Within r²SCAN with spin–orbit coupling, YOsB₂ (No. 62) (structure optimized with r2SCAN, axes chosen so that c > a > b) is found to have a resistivity–mean free path product for transport along a, constant-λ approximation of 47.2 ×10⁻¹⁶ Ω m², a (ρ₀λ)_b, constant mean free path of 47.7 ×10⁻¹⁶ Ω m², a product of bulk resistivity and electron mean free path for current along c, with constant mean free path of 56.6 ×10⁻¹⁶ Ω m² and a ρλ (constant λ, from direction-averaged σ) of 50.2 ×10⁻¹⁶ Ω m².

Within LAK, Pd₅GaAs (No. 123) (r²SCAN geometry) is found to have a resistivity–mean free path product for transport along a, constant-λ approximation of 37.2 ×10⁻¹⁶ Ω m², a product of bulk resistivity and electron mean free path for current along c, with constant mean free path of 29.8 ×10⁻¹⁶ Ω m² and a ρλ (constant λ, from direction-averaged σ) of 34.4 ×10⁻¹⁶ Ω m².

Within DFT (r2SCAN), L12 ScRh₃ (r²SCAN geometry) is found to have a ρ₀λ product (constant mean free path approximation) of 7.47 ×10⁻¹⁶ Ω m².

Ca₂Pd₃Ge (No. 166) was studied in r²SCAN with spin–orbit coupling (remark: not checked against measurements), where its resistivity–mean free path product for transport along a, constant-λ approximation equals 27.5 ×10⁻¹⁶ Ω m², its product of bulk resistivity and electron mean free path for current along c, with constant mean free path equals 13.9 ×10⁻¹⁶ Ω m² and its product of bulk resistivity and electron mean free path, averaged over current directions, with constant mean free path equals 20.7 ×10⁻¹⁶ Ω m².

Hf₃Te₂ (No. 139) (r²SCAN geometry) was studied in r²SCAN with spin–orbit coupling (remark: without dispersion, so weakly bound layers or chains may lie too far apart), where its resistivity–mean free path product for transport along a, constant-λ approximation equals 19.1 ×10⁻¹⁶ Ω m², its product of bulk resistivity and electron mean free path for current along c, with constant mean free path equals 276 ×10⁻¹⁶ Ω m² and its ρλ (constant λ, from direction-averaged σ) equals 27.6 ×10⁻¹⁶ Ω m².

alpha-tungsten carbide was studied in LAK (remark: not checked against measurements), where its resistivity–mean free path product for transport along a, constant-λ approximation equals 36.3 ×10⁻¹⁶ Ω m², its product of bulk resistivity and electron mean free path for current along c, with constant mean free path equals 36.7 ×10⁻¹⁶ Ω m² and its product of bulk resistivity and electron mean free path, averaged over current directions, with constant mean free path equals 36.5 ×10⁻¹⁶ Ω m².

Within hybrid DFT (HSE06), CsCl-type ScRh (r²SCAN geometry) is found to have a ρ₀λ product (constant mean free path approximation) of 20.6 ×10⁻¹⁶ Ω m².

ZrBeSi (P63/mmc) (r2SCAN structure) was studied in DFT (r2SCAN), where its resistivity–mean free path product for transport along a, constant-λ approximation equals 43.3 ×10⁻¹⁶ Ω m², its product of bulk resistivity and electron mean free path for current along c, with constant mean free path equals 39.8 ×10⁻¹⁶ Ω m² and its ρλ (constant λ, from direction-averaged σ) equals 42.0 ×10⁻¹⁶ Ω m².

Lu₃Ru₂Ge₃ (No. 63) (relaxed using the r2SCAN functional, a the shortest axis and c the longest) was studied in DFT (r2SCAN), where its resistivity–mean free path product for transport along a, constant-λ approximation equals 20.7 ×10⁻¹⁶ Ω m², its (ρ₀λ)_b, constant mean free path equals 41.1 ×10⁻¹⁶ Ω m², its product of bulk resistivity and electron mean free path for current along c, with constant mean free path equals 55.1 ×10⁻¹⁶ Ω m² and its ρλ (constant λ, from direction-averaged σ) equals 33.1 ×10⁻¹⁶ Ω m².

Within DFT (r2SCAN), HfNi₃ (No. 166) (r²SCAN geometry) is found to have a resistivity–mean free path product for transport along a, constant-λ approximation of 58.3 ×10⁻¹⁶ Ω m², a product of bulk resistivity and electron mean free path for current along c, with constant mean free path of 25.2 ×10⁻¹⁶ Ω m² and a ρλ (constant λ, from direction-averaged σ) of 40.5 ×10⁻¹⁶ Ω m².

RhBi₃ (No. 62) (structure optimized with r2SCAN, axes chosen so that c > a > b) was studied in r²SCAN with spin–orbit coupling (remark: without dispersion, so weakly bound layers or chains may lie too far apart), where its resistivity–mean free path product for transport along a, constant-λ approximation equals 50.0 ×10⁻¹⁶ Ω m², its (ρ₀λ)_b, constant mean free path equals 14.5 ×10⁻¹⁶ Ω m², its product of bulk resistivity and electron mean free path for current along c, with constant mean free path equals 47.9 ×10⁻¹⁶ Ω m² and its ρλ (constant λ, from direction-averaged σ) equals 27.4 ×10⁻¹⁶ Ω m².

CaIn (No. 139) (r²SCAN geometry) was studied in DFT (r2SCAN), where its resistivity–mean free path product for transport along a, constant-λ approximation equals 36.5 ×10⁻¹⁶ Ω m², its product of bulk resistivity and electron mean free path for current along c, with constant mean free path equals 11.0 ×10⁻¹⁶ Ω m² and its ρλ (constant λ, from direction-averaged σ) equals 20.6 ×10⁻¹⁶ Ω m².

Within hybrid DFT (HSE06), SrCu2Ga (R-3m) (r2SCAN structure) is found to have a resistivity–mean free path product for transport along a, constant-λ approximation of 8.85 ×10⁻¹⁶ Ω m², a product of bulk resistivity and electron mean free path for current along c, with constant mean free path of 42.6 ×10⁻¹⁶ Ω m² and a ρλ (constant λ, from direction-averaged σ) of 12.0 ×10⁻¹⁶ Ω m².

C15 HfMo₂ was studied in DFT (r2SCAN) (remark: not checked against measurements), where its ρ₀λ product (constant mean free path approximation) equals 12.1 ×10⁻¹⁶ Ω m².

Within DFT (r2SCAN), SrCd₂ (No. 74) (relaxed using the r2SCAN functional, a the shortest axis and c the longest) is found to have a resistivity–mean free path product for transport along a, constant-λ approximation of 19.4 ×10⁻¹⁶ Ω m², a (ρ₀λ)_b, constant mean free path of 21.7 ×10⁻¹⁶ Ω m², a product of bulk resistivity and electron mean free path for current along c, with constant mean free path of 20.2 ×10⁻¹⁶ Ω m² and a ρλ (constant λ, from direction-averaged σ) of 20.4 ×10⁻¹⁶ Ω m².

Within hybrid DFT (HSE06), CrB-type ZrPd (r²SCAN meta-GGA geometry, axes labelled b, c, a from longest to shortest) (remark: the lattice has imaginary phonons at 295 K in one or more functionals) is found to have a resistivity–mean free path product for transport along a, constant-λ approximation of 14.9 ×10⁻¹⁶ Ω m², a (ρ₀λ)_b, constant mean free path of 19.7 ×10⁻¹⁶ Ω m², a product of bulk resistivity and electron mean free path for current along c, with constant mean free path of 22.8 ×10⁻¹⁶ Ω m² and a ρλ (constant λ, from direction-averaged σ) of 18.5 ×10⁻¹⁶ Ω m².